Simulation summary

Compound & Symmetry & Case & Method & Result \\
\hline
SrCa2Te3 & P-3m1 & P substituting for Te (next to 6 Ca), 16.7% P & hybrid DFT (HSE06) & unit-cell edge length a 4.579 Å; cell parameter along the c axis 10.86 Å; mean dopant-site bond length (CN = 6) 3.000 Å; change in cell volume per atom -3.623 % \\
Au2Ag7Ga2 & C2/m, No. 12 & (110) surface, thickness t = 4.6 Å & DFT (LDA) & work function 4.64 eV \\
Ru2IrCuAl2 & P4/mmm, No. 123 & Au incorporated on the Ru sublattice (Au_{Ru}), 1 out of 8 & DFT (r2SCAN) & mean density of states in a window of roughly ±0.4 eV centred on EF 0.780 states/eV per atom \\
Cd2ZnSSe2 & Pm, No. 6 & neutral interstitial Zn (Zn_{i}), 48-site supercell, all Δμ = 0 relative to the elemental phases & DFT (r2SCAN) & E_f 2.29 eV \\
Cd3Zn2S2Se3 & R3m & - & B1WC & computed maximum gap around the Fermi energy 1.515 eV; computed energy gap between occupied and unoccupied states 1.515 eV \\
rhombohedral bismuth ferrite & R3c, No. 161 & Cr incorporated on the Fe sublattice (Cr_{Fe}), 1 out of 6 & DFT (r2SCAN) & computed maximum gap around the Fermi energy 1.331 eV; computed energy gap between occupied and unoccupied states 1.331 eV \\
Ca2RuH6 & Fm-3m, No. 225 & (111) surface, thickness t = 8.2 Å & DFT (r2SCAN) & surface energy σ 0.60 J m-2 \\
Ti2Ge & P4/nmm & (101) surface, 9.7 Å film & DFT (r2SCAN) & ⟨dNN⟩ 2.589 Å; distance between the top and bottom atomic planes of the slab 8.393 Å; closest atom–atom distance 2.475 Å \\